{"formula": "GaSb", "sg": "I-4m2", "case": "(100) surface, 16.3 Å film", "xc": "DFT-LDA", "calculated energy band gap [eV]": 0.00, "experiment": "bulk GaSb (zincblende, F-43m): band gap = 0.73 eV (300 K)"}
{"formula": "ordered Sc₀.₅In₀.₅N", "case": "(010)-oriented slab, ≈9 Å thick, Sc → Ga substitution at the outermost Sc sites", "xc": "GGA-PBEsol", "mean nearest-neighbour distance [Å]": 2.195, "z_max − z_min of the atomic positions [Å]": 6.894, "minimum distance d_min from a substitution site to any atom in the rest of the slab [Å]": 2.079}
{"formula": "ordered Sn₀.₅Ge₀.₅O₂", "sg": "Cmmm", "xc": "PET-MAD-S 1.6 (machine-learned potential)", "mean atomic volume [Å3/atom]": 10.7}
{"formula": "Sr₂CaO₃", "sg": "P3̄m1", "case": "Ca_Sr× defect, in-plane biaxial strain of -2.4%, (0001) orientation (pseudocubic {111}), 24-atom simulation cell", "xc": "r2SCAN0", "calculated widest band gap in the vicinity of the Fermi level [eV]": 5.921, "calculated E_gap (HOMO-LUMO) [eV]": 5.921}
{"formula": "Ni₂TlS₂ (1 0 1)", "sg": "I4/mmm", "case": "film 3.6 angstroms in thickness", "xc": "MACE-MPA-0 (machine-learned potential)", "surface energy γ [J m⁻²]": 0.26}
{"formula": "lautite (CuAsS)", "case": "(0 0 1) face, film 8.1 angstroms in thickness", "xc": "GGA-PBEsol", "surface energy γ [J m⁻²]": 1.08}
{"formula": "AlN (0 0 1)", "sg": "Fm3̄m", "case": "film 8.1 angstroms in thickness", "xc": "r²SCAN", "surface energy γ [J m⁻²]": 1.55}
{"formula": "ordered Ga₀.₇₅Al₀.₂₅P₀.₇₅As₀.₂₅", "sg": "R3m", "case": "Vac_Al× defect, supercell size: 32 atoms", "xc": "GGA-PBE", "remark": "doubtful", "total magnetic moment per cell [Bohr magnetons]": 0.969}
{"formula": "Y₂In (101̄0)", "sg": "P6₃/mmc", "case": "film 18.5 angstroms in thickness", "xc": "GGA-PBEsol", "surface energy γ [J m⁻²]": 1.20}
{"formula": "CaCl2-type TiO₂", "sg": "Pnnm", "case": "H_O defect, -1.5% equibiaxial strain parallel to (100), H doping level 12.5%", "xc": "GGA-PBE", "calculated widest band gap in the vicinity of the Fermi level [eV]": 2.036, "calculated E_gap (HOMO-LUMO) [eV]": 0.000, "experiment": "undoped TiO2 (anatase, I41/amd): band gap = 3.2 eV (bulk value)"}
{"formula": "Mg₃ZnN", "sg": "R3̄m", "case": "In_Zn defect, 1/7 substitution", "xc": "GGA-PBE", "DOS near EF (about ±0.4 eV) [states/eV per atom]": 0.317}
{"formula": "HfTiN2Br2", "sg": "Pmm2", "xc": "PBE+D3(BJ)", "Γ-point frequency of the computational cell's topmost phonon branch [cm-1]": 832.5}
{"formula": "PdNiGe₂", "sg": "P2₁/m", "xc": "GGA-PBEsol", "lattice parameter along the a axis [Å]": 5.524, "b-axis length [Å]": 3.510, "cell parameter along the c axis [Å]": 5.989, "crystal density [g/cc]": 8.876, "mean nearest-neighbour distance [Å]": 2.388, "angle between the a and c axes of the conventional cell [deg]": 90.30}
{"formula": "SnO2", "sg": "I-42d", "case": "neutral Sn vacancy, 24-atom cell", "xc": "HSE06@PBE", "calculated widest band gap in the vicinity of the Fermi level [eV]": 2.482, "calculated E_gap (HOMO-LUMO) [eV]": 2.482, "total magnetic moment per cell [Bohr magnetons]": 4, "maximum local spin moment [Bohr magnetons]": 0.603, "experiment": "undoped SnO2 (P42/mnm): band gap = 3.6 eV (bulk)"}
{"formula": "BaSrTi2O6", "sg": "Amm2", "case": "N substituting for O (site 1 of 4), 1 in 18", "xc": "GGA-PBEsol", "total magnetic moment per cell [Bohr magnetons]": 1, "maximum local spin moment [Bohr magnetons]": 0.458}
{"formula": "hexagonal HfB₂ (112̄0)", "case": "film 9.4 angstroms in thickness", "xc": "r²SCAN", "mean nearest-neighbour distance [Å]": 2.007, "height difference between the highest and lowest nuclei in the film [Å]": 7.959, "separation of the closest pair of atoms [Å]": 1.729}
{"formula": "ordered AgAsS₁.₅Te₀.₅Se", "sg": "Cm", "xc": "GGA-PBE", "remark": "doubtful: the cell and its end members may not have kept one structure", "Ag₂As₂S₃Te₃–Ag₂As₂S₃Se₃ mixing energy (Cm endmembers as reference) [meV/atom]": 0.779}
{"formula": "TlIn₂P₃ (112̄0)", "sg": "P3m1", "case": "film 8.4 angstroms in thickness", "xc": "HSEsol", "electron affinity χ [eV]": 3.99}
{"formula": "RhCo", "sg": "P6̄m2", "xc": "RPBE", "magnetization M [Bohr magnetons per atom]": 1.27}
{"formula": "AgAuF₄", "sg": "I4/mcm", "xc": "PET-MAD-S 1.6 (machine-learned potential)", "formation energy per atom [eV atom⁻¹]": -1.29}
{"formula": "Sb₂Te₃", "sg": "R3̄m", "case": "Vac_Sb× defect, 35-atom supercell, Te-rich conditions", "xc": "PBEsol+D3", "remark": "doubtful: it includes the strain energy of another functional's geometry", "ΔEf [eV]": 1.55}
{"formula": "ordered InGa₀.₅Al₀.₅O₃", "sg": "P6̄m2", "case": "Gaᵢ× defect, supercell size: 30 atoms", "xc": "GGA-PBE", "largest atomic shift in the host crystal [Å]": 1.078}
{"formula": "Lu₃ScOs₈", "sg": "P3m1", "xc": "PET-OMat-S (machine-learned potential)", "G_VRH [GPa]": 59.19, "VRH Young's modulus [GPa]": 162.9, "Γ-point frequency of the computational cell's topmost phonon branch [cm-1]": 229.6, "LuOs₂–ScOs₂ mixing energy (P63/mmc endmembers as reference) [meV/atom]": 0.424, "Poisson's ratio (Hill)": 0.376, "aggregate compressional wave velocity VP [km s⁻¹]": 4.240}
{"formula": "KAgCu₆O₄", "sg": "R3̄m", "xc": "GGA-PBEsol", "Γ-point frequency of the computational cell's topmost phonon branch [cm-1]": 713.0, "G_VRH [GPa]": 3.72, "VRH Young's modulus [GPa]": 10.97, "elastic constant C11 [GPa]": 94.61, "elastic constant C12 [GPa]": 83.66, "elastic constant C13 [GPa]": 71.70}